Simulation summary

O3 adsorbed on Ru(0001) precovered with 5.9 Cl per nm², 1.02 nm² cell / rev-vdW-DF2 (remark: an adsorbed state may be short-lived; it may split as it lands) / adsorbate net charge from Bader charge analysis -0.78 e / adsorbate-induced work function change 0.36 eV / highest unscaled harmonic adsorbate frequency ω$_{max}$ 813 cm⁻¹
O₂Si≡Si• centre near the SiO$_2$/Si(110) interface, 1.4 Å into the amorphous SiO2 from interface 1, total charge 0, reaction: Si• + HF → Si-F + H / RPBE (remark: one path at one site in one model; not checked against measurements) / ΔE of reaction, isolated reactants to isolated products -0.21 eV
amorphous In-Ga-Zn-O (In:Ga:Zn = 1:3:2), O atom (bonded to 2 Ga and 2 Zn; 3.01 Å from the defect) at an O vacancy holding one H (charge -1; as H on metal; the missing O was bonded to 2 Ga and 1 Zn; nearest metals Ga at 1.5 Å, Ga at 1.6 Å, Zn at 2.0 Å, Ga at 3.5 Å and Zn at 3.5 Å) / r2SCAN (remark: such values missed their lab check; a learned potential made the glass; metals trap two of the electrons, and in HSE06 such forms are almost never as stable as charge +1) / ¹⁷O quadrupolar coupling constant C_Q -2.27 MHz / electric field gradient asymmetry parameter 0.66
amorphous SiO$_2$ with 4.1 OH/nm², band of the O-C stretch of CH2 bonded to C and O (mixed with the C-C stretch of CH3 bonded to C; one mode per cell) at the reacting site after the step O-H* + SiMe3(OEt) → O-SiMe2(OEt)* + CH4, cell covering 1.5 square nanometres / rev-vdW-DF2 (remark: one small patch, and a learned potential made the glass; the product may have lower forms) / avg. bond length (stretching bonds) 1.455 Å
reaction HfCpCl2* → HfCpCl* + Cl* on Hf/N-terminated HfN(100) / rev-vdW-DF2 / TS Hf···Cl distance (bond cleavage) 3.37 Å / ν$_{imag}$ of the transition state (magnitude, slab frozen) 65 cm⁻¹ / net adsorbate charge at the transition state from Bader analysis -0.74 e / ΔE$_{ZPE}$‡ for the forward reaction -0.01 eV
ferroelectric orthorhombic HfO$_2$, complex formed by oxygen-site carbon and oxygen-site carbon, charge -1, at a 4-fold site of O, C1 symmetry, local vibrational mode: the highest of 2, mainly a stretch of C-C / r2SCAN / fraction of the mode's kinetic energy on one of the two C atoms of the defect 0.50 / fractional contribution to the mode's kinetic energy from the defect's other carbon atom 0.50
BN (F-43m), Si on B's site next to a vacancy of N, in its lowest form at each charge / HSE06 (remark: not checked against measurements) / ΔE^f (q = 0, hydrostatic, ΔV/V$_0$ = -1.5%) 117 meV / ΔE^f (q = 0, hydrostatic, ΔV/V$_0$ = +1.5%) -120 meV / formation energy shift for q = 0 under -2% in-plane biaxial strain on (001), energetically preferred orientation 220 meV / formation energy shift for q = 0 under +2% in-plane biaxial strain on (001), energetically preferred orientation -270 meV / change in defect formation energy at -1% strain under uniaxial stress along [110] for charge state 0, most favorable orientation -46 meV / change in defect formation energy at +1% strain under uniaxial stress along [110] for charge state 0, most favorable orientation -169 meV
the reaction Al(iPr-amd)(CH3)2* → Al(CH3)2* + iPr-amd* on Al-terminated Ni2Al3(10-11), iPr-amd: N,N'-diisopropylacetamidinate / harmonic transition-state theory on rev-vdW-DF2 (remark: this method missed its lab check on barriers; the saddle has no imaginary mode on a rigid slab; the barrier may be far too high, as the path may not begin at the reactant's lowest pose; the saddle is mainly another motion than the bond's breaking) / log₁₀ of the forward rate constant k$_f$ (s⁻¹) at 200 °C 7.4 / log₁₀ of the forward rate constant k$_f$ (s⁻¹) at 300 °C 8.5 / log₁₀ of the forward rate constant k$_f$ (s⁻¹) at 400 °C 9.3 / log₁₀(k_−1/s⁻¹), reverse step, per site with θ = 1 for each reacting adsorbate, T = 300 °C 3.8 / log₁₀ of the surface reaction probability per collision from the gas phase at 300 °C 0.0
hafnon (HfSiO$_4$), complex formed by a silicon-on-hafnium antisite and oxygen-site nitrogen, -2 charge state, S = 1/2, symmetry close to C1 / PBEsol on HSE06 geometries / net spin magnetization summed over all Hf sites 0.02 electrons / net spin magnetization summed over all N sites 0.07 electrons / net spin magnetization summed over all O sites 0.30 electrons / net spin magnetization summed over all Si sites 0.61 electrons
Hf on Si's site near the interface of HfO2 on Si(001), 0.4 Å into the amorphous HfO2 from interface 2, the lower (001) face of Si against HfO2, at a site bonded to 2 O + 2 Si / HISS (remark: one site in one model; includes a wider rearrangement of the stack; the same calculation in HSE06 missed its lab check) / Fermi energy relative to the Si VBM at which charge states +1 and 0 are equally stable 0.66 eV
A-La$_2$O$_3$, complex formed by the hydrogen interstitial and lanthanum-site strontium, charge 0, atom: O with 3 La at 2.34 to 2.42 Å and 1 Sr at 2.44 Å, 2.4 Å from the defect / HSE06 ΔSCF on r²SCAN geometries (remark: such values missed their lab check) / ΔE$_B$(O 1s) relative to the same site in the perfect lattice -0.16 eV / O 1s core-level binding energy shift relative to the average over O sites in the perfect crystal -0.03 eV
gas-phase oxidative-addition TS for PtCl2(CO)2 + SiHCl3 → PtH(SiCl3)Cl2(CO)2, on the singlet potential energy surface / ωB97X-D3(BJ) / length of the breaking Si–H bond 1.60 Å / MBO(Si–H) for the breaking bond 0.71 / length of the developing platinum–silicon bond 2.65 Å / Mayer bond order of the incipient Pt···Si bond 0.28 / length of the developing platinum–hydrogen bond 1.77 Å / Mayer bond order of the incipient Pt···H bond 0.23
Ge-I, complex formed by the fluorine interstitial and a substitutional indium impurity, defect charge 0, lattice constants taken from experiment / r2SCAN (remark: such values missed their lab check; one k-point can split like atoms by about 0.3 eV) / Ge 2p binding energy shift from the defect-free crystal in the initial-state approximation, for one atom 4.3 Å from the defect centre (lower value of 2 site types at this distance) -0.15 eV / Ge 2p BE(defective) − BE(pristine), initial state only, 2-atom mean for the higher-valued of 2 kinds of site at 4.3 Å from the defect centre 0.09 eV / initial-state chemical shift of the Ge 2p binding energy with respect to the defect-free host, averaged over 2 atoms located 4.4 Å from the center of the defect -0.05 eV / initial-state Ge 2p BE shift vs. pristine bulk (one atom, 6.0 Å from defect center) 0.10 eV
a (111) superlattice of perovskite BaTiO3 and BaSnO3, 1 and 1 cation planes in turn, stress-free, space group Fm-3m / r²SCAN+rVV10 (remark: not checked against measurements) / average Ba bond length 2.865 Å / d$_{min}$ of Ba bonds 2.865 Å / Ba effective coordination number 12.0 / maximum Ba displacement from the ideal position 0.00 Å / average Sn bond length 2.074 Å / d$_{min}$ of Sn bonds 2.074 Å
gas-phase dissociation TaO(OH)(OtBu)2⁻ (in loosely held pieces) → Ta(OH)(OtBu)2 + O⁻ / ωB97M-V//ωB97X-D3(BJ) (remark: not checked against measurements; the ion is at best metastable) / D(0 K) 6.33 eV
amorphous In-Ga-Zn-O (In:Ga:Zn = 1:3:6), O atom (bonded to 1 In and 2 Ga; 3.27 Å from the defect) at an O vacancy (charge 0; the missing O was bonded to 1 Ga and 3 Zn; nearest metals Zn at 1.7 Å, Zn at 1.7 Å, Zn at 1.9 Å, Ga at 2.1 Å and Ga at 3.3 Å) / LAK on r²SCAN geometries (remark: such values missed their lab check; a learned potential made the glass) / ¹⁷O quadrupolar coupling constant C_Q 4.06 MHz
amorphous indium zinc oxide with an atomic In:Zn ratio of 5:1, Zn atom (bonded to 5 O; 3.66 Å from the defect) at interstitial H (charge -1; as H on metal; nearest metals In at 1.8 Å, In at 2.1 Å, In at 2.8 Å, In at 3.1 Å and In at 3.2 Å) / HSE06 on r²SCAN geometries (remark: such values missed their lab check; a learned potential made the glass; usually not the lowest form at this charge; the sign means little, as η is near 1) / QCC C_Q for Zn-67 15.8 MHz
bare monoclinic ZrO2(001), ordered monolayer of the phosphonic acid C10H6F17O3P (R-PO(OH)2 → RPO3H* + H*, R = 1H,1H,2H,2H-perfluorodecyl, H* on a surface anion) / rev-vdW-DF2 (remark: this kind of calculation missed its lab check; at one density or more, protons moved, so the layer isn't quite the equation's product; at one density or more, includes a rearrangement of the surface; at one density or more, the reference surface relaxed to a lower form) / packing density with the lowest energy per molecule among 1.86, 2.48 and 3.73 1.86 molecules/nm²
amorphous In-Ga oxide (In:Ga = 1:5), O atom (bonded to 2 In and 1 Ga; 3.44 Å from the defect) at interstitial H (charge +1; as a hydroxyl; nearest metals Ga at 2.5 Å, Ga at 2.6 Å, In at 2.8 Å, Ga at 2.8 Å and In at 2.9 Å) / r2SCAN (remark: not checked against measurements; a learned potential made the glass; without the cell's charged background, about 0.2 eV higher per unit of positive charge; with the core hole its sign may differ) / O 1s binding energy shift without final-state effects, relative to the O average in the defect-free film -0.34 eV / initial-state O 1s core-level shift (CLS) from the same atom's binding energy in the pristine structure 0.33 eV
bond scission of adsorbed CH$_3$N(CH$_2$)CHCH(O)N(CH$_3$)CH$_3$ that gives CH$_3$N(CH)CHCH(O)N(CH$_3$)CH$_3$* and H* on cobalt (0001) / r²SCAN+rVV10//rev-vdW-DF2 (remark: not checked against measurements) / energy of reaction with all species adsorbed separately -0.25 eV
2×1-reconstructed Si(001), otherwise H-terminated, reaction SiH2Br2(g) → SiH2Br* + Br* (dissociative adsorption) at neighbouring atoms of two dimers in one row (bare Si and bare Si), cell cross-section 2.36 nm² parallel to the surface / transition-state theory on ωB97M-V//r²SCAN+rVV10 (remark: r2SCAN+rVV10 missed its lab check on barriers; a barrierless path may exist) / log10 of the gas-surface reaction rate in s⁻¹ per free site at a reactant gas pressure of 1 Torr and 800 °C 4.0 / log10 of the gas-surface reaction rate in s⁻¹ per free site at a reactant gas pressure of 1 Torr and 1000 °C 3.6
rutile (TiO$_2$), titanium-site iron, spin state with total moment 4 μB for defect charge 0 and 5 μB for defect charge -1 / DD-r²SCAN (remark: depends on the cell's size; such values missed their lab check) / classical (Franck-Condon) emission energy for radiative electron capture at charge 0 1.48 eV
a single Na adatom on Au(111) / r²SCAN+rVV10 / d(ad–Au), shortest, most stable site 2.93 Å / adsorption height at the most stable site, measured from the clean surface's topmost atom 2.39 Å / Bader partial charge at the energetically preferred site 0.86 e / adatom local spin magnetic moment, magnitude, by Hirshfeld analysis at the energetically most favorable site 0.00 μ_B / relative energy of the hcp site with respect to the fcc site -0.003 eV
gas-phase ligand exchange Co(EtCp)2 + AlH3 → CoH(EtCp) + AlH2(EtCp) / r²SCAN-D4//ωB97X-D3(BJ) (remark: not checked against measurements) / quartet-path TS enthalpy at 298 K, elementary step 1 of 2, from separated reactants 21.5 kJ/mol